Simulation summary

With MEAM (force field), we obtain for monoclinic Cr2Mn in No. 12 (biaxial ε∥ = -3%, (010) plane) a ΔE vs. the undeformed cell of 19.08 meV/atom and an average in-plane stress (tensile positive) of -8.292 GPa.
With PET-MAD-S 1.6 (machine-learned potential), we obtain for trigonal CaCd2P2 in No. 164 (biaxial ε∥ = +2%, (0001) plane) a ΔE vs. the undeformed cell of 7.161 meV/atom and an average in-plane stress (tensile positive) of 2.486 GPa.
Calculations on monoclinic Ba2UP2O10 in No. 12 (biaxial ε∥ = +2.25%, (100) plane) with r2SCAN+D3(BJ)-ATM yield a ΔE vs. the undeformed cell of 4.220 meV/atom and an average in-plane stress (tensile positive) of 1.868 GPa.
Calculations on tetragonal Ca3Ag2Ga in No. 123 (biaxial ε∥ = -2%, (100) plane) with DFT-r2SCAN (remark: doubtful) yield a ΔE vs. the undeformed cell of 5.576 meV/atom.